We ran r2SCAN on cubic zinc nickel selenide (Zn5NiSe8) (space group F-43m, #216) and found that its formation energy is -0.33 eV/atom.

When the neutral Mo(Ti) defect (6-fold site) in trigonal ordered TiMoS3.5Te0.5 (space group P3m1, #156) (simulation box of 36 atoms) is calculated with r2SCAN+D3(BJ) (remark: doubtful), the net spin moment of the cell is 3.545 μB and the largest spin moment on one atom is 0.520 μB.

When tetragonal Ta-W-Mo compound TaWMo5 (space group I4mm, #107) is calculated with r2SCAN, the lattice constant a is 3.169 Å and the lattice constant c is 22.25 Å.

When the Si(Ge) defect in orthorhombic Ba4GeP (space group Fddd, #70) (substituted fraction x = 1/4) is calculated with mBEEF (remark: doubtful: it includes the strain energy of another functional's geometry), the substitution energy is 0.40 eV.

When monoclinic ordered Ga0.6Al0.4P0.6Sb0.4 (space group Cm, #8) is calculated with LDA, the calculated widest gap near the Fermi level is 0.389 eV and the calculated gap between filled and empty levels is 0.389 eV.

We ran HSE06 on a (010) slab of monoclinic silver manganese oxide (AgMnO2) (space group C2/m, #12) (8.6 Å thick film) (remark: not the ground state) and found that its largest spin moment on one atom is 3.591 μB.

We ran r2SCAN50 on Ag substituting for Cd in MgCd2O3 (space group Cmc21) (1 in 12) and found that its calculated widest gap near the Fermi level is 4.824 eV, its calculated gap between filled and empty levels is 4.824 eV, its net spin moment of the cell is 1 μB and its largest spin moment on one atom is 0.541 μB.

We ran MVS on a (100) slab of orthorhombic La-Ru-Al compound La2Ru2Al (space group Immm, #71) (4.0 Å thick film) and found that its work function is 2.74 eV.

When orthorhombic La-Pt-Ni-Zn compound La2PtNiZn4 (space group Amm2, #38) is calculated with r2SCAN, the volume is 19.4 Å³/atom.

We ran rVV10 on monoclinic VSCl (space group C2/m, #12) (remark: without LO-TO splitting) and found that its highest zone-center phonon frequency is 448 cm-1.

We ran HISS on a (0001) slab of rhombohedral Pd-Ni-Sn compound PdNi2Sn4 (space group R-3m, #166) (8.9 Å thick film) and found that its calculated band gap is 0.00 eV.

We ran r2SCAN+rVV10 on a (110) slab of cubic Sc-Rh-Zn compound Sc2RhZn (space group Fm-3m, #225) (9.2 Å thick film) and found that its surface energy is 1.61 J/m2.

We ran r2SCAN on a neutral Ta vacancy in TaSi2 (space group P3212) (27-atom cell) and found that its density of states within about 0.4 eV of the Fermi level is 0.274 states/eV per atom.

We ran optPBE-vdW on hexagonal Ni6Ge2Si (space group P-62m, #189) and found that its density of states within about 0.2 eV of the Fermi level is 0.311 states/eV per atom.

We ran PET-OMat-S (machine-learned potential) on a (100) slab of tetragonal Ca-Mg-Pt-Al compound CaMgPt2Al (space group I-4m2, #119) (10.2 Å thick film) and found that its surface energy is 0.98 J/m2.

We ran LDA on a (10-11) slab of rhombohedral Ir-Ni compound Ir2Ni3 (space group R-3m, #166) (4.5 Å thick film) (remark: doubtful: it includes the strain energy of another functional's geometry) and found that its surface energy is 3.49 J/m2.